* interstitial H in amorphous InGaZnO4 (cooled at 3 K/ps), 168-atom sample no. 2: HSE06 (relaxed in HSE06) + transition-state theory with r2SCAN prefactors (remark: a learned potential made the glass; the activation energy is too high, to judge by measurements) activation energy of the defect's diffusivity (charge +1, 100 to 400 °C) 1.32 eV, log10 of the diffusivity's Arrhenius prefactor in cm²/s (charge +1, 100 to 400 °C) -0.7
* V_O in amorphous In-Ga-Zn-O (In:Ga:Zn = 1:1:2 at. ratio), 162-atom sample no. 7: HSE06 (relaxed in HSE06) + transition-state theory with r2SCAN prefactors (remark: a learned potential made the glass; not checked against measurements; corrected for the glass's own relaxation) activation energy of the defect's diffusivity (charge +2, 100 to 400 °C) 1.45 eV, log10 of the diffusivity's Arrhenius prefactor in cm²/s (charge +2, 100 to 400 °C) -1.5
* V_O in amorphous In-Ga-Zn-O (In:Ga:Zn = 1:1:4 at. ratio), 156-atom sample no. 2: DD-PBE0 + transition-state theory with r2SCAN prefactors (remark: a learned potential made the glass; not checked against measurements; corrected for the glass's own relaxation) activation energy of the defect's diffusivity (charge +2, 100 to 400 °C) 1.57 eV, log10 of the diffusivity's Arrhenius prefactor in cm²/s (charge +2, 100 to 400 °C) 0.8
* hydrogen interstitial (H_i) in amorphous In-Ga oxide with In:Ga = 3:1, 180-atom sample no. 3: DD-PBE0 + transition-state theory with r2SCAN prefactors (remark: a learned potential made the glass; the activation energy is too high, to judge by measurements) activation energy of the defect's diffusivity (charge +1, 100 to 400 °C) 1.19 eV, log10 of the diffusivity's Arrhenius prefactor in cm²/s (charge +1, 100 to 400 °C) -1.3
* missing oxygen atom in amorphous In-Zn oxide with an In-to-Zn atomic ratio of 1:1, 162-atom sample no. 4: HSE06 + transition-state theory with r2SCAN prefactors (remark: a learned potential made the glass; not checked against measurements; the highest saddle's energy is only estimated) activation energy of the defect's diffusivity (charge +2, 100 to 400 °C) 1.42 eV, log10 of the diffusivity's Arrhenius prefactor in cm²/s (charge +2, 100 to 400 °C) -1.6